Computed values

reaction CH3C(C)O* → CH3CC* + O* on Si-terminated MnP-type RhSi(011) (axes b < a < c) precovered with 15.2 Si per nm², 1.58 nm² cell by optB88-vdW//rev-vdW-DF2 (remark: the same calculation in rev-vdW-DF2 missed its lab check on clean surfaces' barriers; the barrier may be too high, as the path starts above the reactants' lowest state; the surface itself rearranges) → reverse activation barrier from the separately adsorbed products 1.87 eV
the reaction NH3* → NH2* + H* on Mo(110) precovered with 12.5 CO per nm², 1.12 nm² cell by rev-vdW-DF2 (remark: this method missed its lab check on clean surfaces' barriers) → reverse activation barrier from the separately adsorbed products 1.21 eV
the reaction CH3OH* → CH3* + OH* on Ir(111) precovered with 1.9 hfac per nm², 1.61 nm² cell, hfac: hexafluoroacetylacetonate by rev-vdW-DF2 (remark: this method missed its lab check on clean surfaces' barriers; the layer rearranges into a higher form than its reference, and a lower one may exist) → reverse activation barrier from the separately adsorbed products 1.88 eV
AlH(CH3)2* → AlH(CH3)* + CH3* on Cl-precovered (8.6 nm⁻²) Al/Sc-terminated Al3Sc(111), 1.16 nm² cell by rev-vdW-DF2 (remark: this method missed its lab check on clean surfaces' barriers; an adsorbed state may be short-lived) → reverse activation barrier from the separately adsorbed products 1.19 eV
the reaction C2* → 2 C* on Al/Co-terminated CoAl(110) precovered with 14.3 Al per nm², 0.91 nm² cell by rev-vdW-DF2 (remark: this method missed its lab check on clean surfaces' barriers; the surface itself rearranges; the barrier may be too high, as the path starts above the reactants' lowest state) → reverse activation barrier from the separately adsorbed products 1.75 eV
HCHO* → HCO* + H* on Ru(0001) already carrying 5.9 × 10¹⁴ C2H5/cm², 1.02 nm² cell by RPBE//rev-vdW-DF2 (remark: the layer rearranges into a higher form than its reference, and a lower one may exist; an adsorbed state may be short-lived) → reverse activation barrier from the separately adsorbed products 0.57 eV
SiH2Cl2* → SiH2Cl* + Cl* on Co/Si-terminated CoSi(100) with 1.3 iPr-amd per nm², 1.56 nm² cell, iPr-amd: N,N'-diisopropylacetamidinate by r²SCAN+rVV10//rev-vdW-DF2 (remark: the same calculation in rev-vdW-DF2 missed its lab check on clean surfaces' barriers; the barrier may be too high, as the path starts above the reactants' lowest state; the slab's lower magnetic state isn't used) → reverse activation barrier from the separately adsorbed products 1.01 eV, energy of the transition state relative to the gas-phase reactant -1.45 eV
dissociation of adsorbed SiCl2 into adsorbed SiCl and Cl on the F-covered, Si-terminated Mo3Si(110) surface (14.8 F nm⁻²), 1.35 nm² cell by RPBE//rev-vdW-DF2 (remark: the surface itself rearranges; the layer rearranges into a higher form than its reference, and a lower one may exist; the layer has a lower arrangement that the search missed; the barrier may be too high, as the path starts above the reactants' lowest state; counts from the reactant's rearranged layer; the top may be too high, as its layer is in a higher form than the reactant's; may include a further rebuilding of the surface; only an estimate, as no saddle converged) → reverse activation barrier from the separately adsorbed products 1.45 eV
reaction SiH3Cl* → SiH2Cl* + H* on Ni/Si-terminated NiSi(111) precovered with 1.9 (Cp) per nm², 1.54 nm² cell by RPBE//rev-vdW-DF2 (remark: the surface itself rearranges) → reverse activation barrier from the separately adsorbed products 1.54 eV, energy of the transition state relative to the gas-phase reactant 0.37 eV
SiH3N(CH3)2* → N(CH3)2* + SiH3* on Si-terminated NbSi2(10-12) with 13.7 preadsorbed Si atoms/nm², 1.53 nm² cell by RPBE//rev-vdW-DF2 (remark: the surface itself rearranges; the layer rearranges into a higher form than its reference, and a lower one may exist; the layer has a lower arrangement that the search missed) → reverse activation barrier from the separately adsorbed products 1.39 eV
reaction SiH3CH3* → CH3* + SiH3* on Si-terminated IrSi(011) (axes b < a < c) precovered with 5.1 F per nm², 1.57 nm² cell by RPBE//rev-vdW-DF2 (remark: the barrier may be too high, as the path starts above the reactants' lowest state; the surface itself rearranges; the layer rearranges into a higher form than its reference, and a lower one may exist) → reverse activation barrier from the separately adsorbed products 3.58 eV, energy of the transition state relative to the gas-phase reactant 3.34 eV
cleavage of adsorbed SiH3Cl to adsorbed SiH2Cl plus adsorbed H on Ru/Si-terminated CsCl-type RuSi(110) precovered to 3.1 PF3 per nm², 0.97 nm² cell by rev-vdW-DF2 (remark: this method missed its lab check on clean surfaces' barriers) → reverse activation barrier from the separately adsorbed products 0.42 eV, energy of the transition state relative to the gas-phase reactant -1.08 eV, energy of the transition state less that on the clean surface, both relative to the gas 0.27 eV
AlH(CH3)2(ads) → AlH(CH3)(ads) + CH3(ads) on Al3Ti(110) (Al termination, F precoverage 15.0 nm⁻²), 1.4 nm² cell by rev-vdW-DF2 (remark: this method missed its lab check on clean surfaces' barriers; the surface itself rearranges; the layer rearranges into a lower form than its reference; the layer has a lower arrangement that the search missed; the barrier may be too high, as the path starts above the reactants' lowest state; the saddle has no imaginary mode on a rigid slab; the layer rearranges into a higher form than its reference, and a lower one may exist; may include a further rebuilding of the surface; the saddle is mainly another motion than the bond's breaking) → reverse activation barrier from the separately adsorbed products 2.88 eV
elementary step SiH4* → SiH3* + H* on the Si termination of tetragonal MoSi2(112) at 16.9 nm⁻² F precoverage, 1.24 nm² cell by optB88-vdW//rev-vdW-DF2 (remark: the same calculation in rev-vdW-DF2 missed its lab check on clean surfaces' barriers; the surface itself rearranges; the layer rearranges into a higher form than its reference, and a lower one may exist; the layer has a lower arrangement that the search missed; may include a further rebuilding of the surface) → reverse activation barrier from the separately adsorbed products 1.12 eV
Langmuir–Hinshelwood step SiH4* + Cl* → SiH3* + HCl* on the (211) surface of Rh precovered with 5.6 Cl per nm², 1.07 nm² cell by RPBE//rev-vdW-DF2 (remark: an adsorbed state may be short-lived; only an estimate, as no saddle converged) → reverse activation barrier from the separately adsorbed products 2.05 eV
splitting of surface-bound SiH3Cl into surface-bound SiH3 and one chlorine adatom on the Si termination of C54-TiSi2(111) precovered with N(CH3)2 at an areal density of 3.7 nm⁻², 1.36 nm² cell by RPBE//rev-vdW-DF2 (remark: the layer rearranges into a higher form than its reference, and a lower one may exist) → reverse activation barrier from the separately adsorbed products 0.82 eV, energy of the transition state relative to the gas-phase reactant 1.48 eV, energy of the transition state less that on the clean surface, both relative to the gas 0.85 eV
reaction Si2H6* → SiH3SiH2* + H* on Si-terminated CoSi2(111) precovered with 2.7 Me-amd per nm², 1.49 nm² cell, Me-amd: N,N'-dimethylacetamidinate by optB88-vdW//rev-vdW-DF2 (remark: the same calculation in rev-vdW-DF2 missed its lab check on clean surfaces' barriers; the layer rearranges into a lower form than its reference; the layer rearranges into a higher form than its reference, and a lower one may exist; the layer has a lower arrangement that the search missed) → reverse activation barrier from the separately adsorbed products 1.16 eV
elementary step CH2CHCH* → CHCHCH* + H* on δ-phase Ni2Si(100) in the b < a < c axis setting (Ni termination) with Si pre-adsorbed at 15.3 per nm², 1.05 nm² cell by rev-vdW-DF2 (remark: this method missed its lab check on clean surfaces' barriers) → reverse activation barrier from the separately adsorbed products 1.36 eV, energy of the transition state less that on the clean surface, both relative to the gas 0.58 eV
Al(CH3)3* → Al(CH3)2* + CH3* on Al3Ta(110) with Al termination and a N(CH3)2 precoverage of 3.6 per nm², 1.4 nm² cell by RPBE//rev-vdW-DF2 (remark: the layer rearranges into a higher form than its reference, and a lower one may exist; the saddle has no imaginary mode on a rigid slab; the barrier may be too low, as DFT didn't follow the whole path; the saddle is mainly another motion than the bond's breaking) → reverse activation barrier from the separately adsorbed products 1.04 eV
elementary step SiH3Cl* → SiH2Cl* + H* on the Si termination of tetragonal WSi2(112) at 12.9 nm⁻² O precoverage, 1.24 nm² cell by r²SCAN+rVV10//rev-vdW-DF2 (remark: the same calculation in rev-vdW-DF2 missed its lab check on clean surfaces' barriers; the surface itself rearranges; may include a further rebuilding of the surface) → reverse activation barrier from the separately adsorbed products 1.50 eV, energy of the transition state relative to the gas-phase reactant 0.70 eV
reaction CuI* → Cu* + I* on Al-terminated θ-CuAl2(001) precovered with 15.7 Al per nm², 1.46 nm² cell by optB88-vdW//rev-vdW-DF2 (remark: the same calculation in rev-vdW-DF2 missed its lab check on clean surfaces' barriers; the surface itself rearranges; an adsorbed state may be short-lived) → reverse activation barrier from the separately adsorbed products 0.18 eV
the reaction SiH2I2* → SiHI2* + H* on Si-terminated PtSi(011) (axes b < a < c) precovered with 6.3 I per nm², 1.58 nm² cell by RPBE//rev-vdW-DF2 (remark: the surface itself rearranges) → reverse activation barrier from the separately adsorbed products 1.22 eV